When substitutional S on the P site in BaMnFeP2 (I-4m2, no. 119) (1-in-10 replacement) is calculated with PBEsol+DMFT, the largest lasting moment of a d shell in the paramagnet is 0.896 μB and the largest instantaneous moment of a d shell is 2.120 μB. When the (101) surface of K2MnCl4Br2 (I4/mmm) (5.7 Å film) is calculated with r2SCAN meta-GGA, the electron affinity is 5.6 eV. When IrPdPtAgO6 (R3, no. 146) is calculated with WC, the density of states within about 0.4 eV of the Fermi level is 0.633 states/eV per atom. When substitutional Al on the Sn site in Nb5Sn (C2/m, no. 12) (1-in-4 replacement) is calculated with r2SCAN meta-GGA, the density of states within about 0.4 eV of the Fermi level is 0.822 states/eV per atom. We ran HSE06 hybrid DFT on the (0001) surface plane of Cs2TaBr6 (P-3m1, no. 164) (12.5 Å thick) and found that its work function is 3.3 eV. When W3MoS6Se2 (P-6m2, no. 187) is calculated with GW (G₀W₀@HSE06), the calculated widest gap near the Fermi level is 0.809 eV and the calculated gap between filled and empty levels is 0.809 eV. When the (0001) surface plane of RbMo3Se3 (P63/m, no. 176) (8.9 Å thick) is calculated with HLE16, the electron affinity is 5.1 eV. We ran vdW-DF2 on the (100) surface of Ni4Au3 (I4/mmm) (4.1 Å film) and found that its density of states within about 0.2 eV of the Fermi level is 1.010 states/eV per atom, its spin polarisation near the Fermi level is -65.09 % and its largest spin moment on one atom is 0.787 μB. We ran DFT (PBEsol) on neutral He at an interstitial site in Ca5Ga2Al (Fmmm, no. 69) (32 atoms per supercell) and found that its density of states within about 0.4 eV of the Fermi level is 0.826 states/eV per atom. We ran DFT-LDA on AgCu (R-3m, no. 166) (remark: doubtful: it includes the strain energy of another functional's geometry) and found that its energy of formation is 0.1 eV/atom. We ran r²SCAN+D3(BJ) on substitutional N on the O site (site 8 of 8) in MgSn3Zn4O8 (Pm, no. 6) (1-in-16 replacement) and found that its substitution energy is 4.0 eV. We ran r2SCAN meta-GGA on In4Ga3Te6Se (P-1, no. 2) and found that its density of states within about 0.4 eV of the Fermi level is 0.422 states/eV per atom. When the (010) surface plane of alpha-niobium hemicarbide (Pnma, no. 62) (7.7 Å thick) is calculated with r2SCAN meta-GGA, the work function is 3.3 eV. We ran SevenNet-l3i5 (machine-learned potential) on Ni4Pt4Cu (I4/mmm, no. 139) and found that its volume is 13 Å³/atom. When ZrTiCu (I4mm) is calculated with r²SCAN+SOC, the calculated band gap is 0.0 eV. When Na3Sr2CaSb2Bi (Amm2) is calculated with vdW-DF2, the calculated smallest direct gap is 0.848 eV. When CaNb2Ir2 (I4/mmm) is calculated with PBEsol+DMFT, the largest lasting moment of a d shell in the paramagnet is 0.061 μB, the largest instantaneous moment of a d shell is 1.738 μB and the mass enhancement of the quasiparticles is 1.069. When CsC2O2 (C2/m, no. 12) is calculated with HSE06 hybrid DFT (remark: doubtful: it relaxed to a cell whose proportions differ from the given one's by over 8%), the calculated widest gap near the Fermi level is 4.284 eV and the calculated gap between filled and empty levels is 4.284 eV. When the (100) surface plane of CaPdAlSi2 (I-4m2, no. 119) (6.1 Å thick) is calculated with DFT (PBEsol), the surface energy is 1.3 J/m2. When the (110) surface plane of YbPb (P4/mmm, no. 123) (5.0 Å thick) is calculated with r²SCAN+SOC, the work function is 2.9 eV. We ran r²SCAN+SOC on substitutional Hf on the Mo site in Ta7Mo (P4/mmm, no. 123) (1-in-4 replacement) (remark: doubtful: it includes the strain energy of another functional's geometry) and found that its substitution energy is 0.6 eV. We ran PET-OMAD-S (machine-learned potential) on TaWAu (P4/nmm, no. 129) and found that its lowest optical phonon at the zone centre (negative if imaginary) is 82.70 cm⁻¹. We ran r2SCAN meta-GGA on substitutional Sn on the As site (site 6 of 6) in InGa3Al2As6 (P1, no. 1) (1-in-12 replacement) and found that its substitution energy is 2.4 eV. We ran DFT (PBEsol) on the (100) surface of KAuO2 (Cmcm) (10.8 Å film) and found that its ionization energy is 3.9 eV.